DFT results

ordered CeBr2.5Cl0.5 (No. 6) / r2SCAN+U / me* along b 30 m₀
TlPmGeS4 (No. 11) / r2SCAN+rVV10 / me* along b 0.49 m₀ / conduction-band effective mass at 16° from the a axis 0.60 m₀ / electron mass 16° off the ab-plane normal 1.4 m₀
Tl3Np2PuSe6 (No. 12) / r2SCAN+rVV10 / electron effective mass along the a axis 3.2 m₀ / me* along b 4.2 m₀
Mg2VCl6 (No. 12) / r2SCAN+U+rVV10 / me* along b 2.1 m₀
NaCr2AmO8 (No. 119) / DFT (r2SCAN) / ab-plane effective electron mass 38 m₀ / me*[001] 9.3 m₀
Bi2MnSe4 (No. 12) / r2SCAN+rVV10 / electron effective mass me* at 2° from c 0.15 m₀ / me* along b 0.18 m₀ / effective mass of electrons at an angle of 2° to the normal of the (100) plane 0.55 m₀
NaTlZrF6 (No. 163) / DFT (r2SCAN) / ab-plane effective electron mass 2.1 m₀ / me*[001] 1.6 m₀
Sr2SnS4 (No. 62) / r2SCAN+rVV10 / me*[001] 0.53 m₀ / me* along b 0.56 m₀ / electron effective mass along the a axis 0.99 m₀
TlBiW2O8 (C2/c) / DFT (r2SCAN) / electron mass 17° off the ab-plane normal 0.78 m₀ / me* along b 1.4 m₀ / conduction-band effective mass at 17° from the a axis 1.4 m₀
TlPd2F5 (Imma) / DFT (r2SCAN) / me* along b 1.1 m₀ / me*[001] 1.6 m₀ / electron effective mass along the a axis 4.0 m₀
C20H18CoN6O10 (P-1) / r2SCAN+rVV10 / conduction-band effective mass at 14° from the a axis 4.2 m₀ / electron effective mass m* along a direction tilted 14° from the reciprocal axis b* 24 m₀ / electron effective mass perpendicular to the ab plane 37 m₀
KPuO2(AsO4) (No. 2) / DFT (r2SCAN) / effective mass mn* for electrons 3° away from [1−1−1] 6.2 m₀ / effective electron mass along a direction 29° from [010] 12 m₀
Fr3Ag3As2 (No. 166) / r2SCAN+rVV10 / ab-plane effective electron mass 0.35 m₀ / me*[001] 0.44 m₀
Ni2FeTi3(PO4)6 (R3) / r2SCAN+U / me*[001] 21 m₀
CrCoSi (Pnma) / DFT (r2SCAN) / me*[001] 3.1 m₀ / me* along b 3.5 m₀ / electron effective mass along the a axis 7.7 m₀
Cs3Tm(PO4)2 (No. 164) / DFT (r2SCAN) / ab-plane effective electron mass 0.50 m₀ / me*[001] 0.54 m₀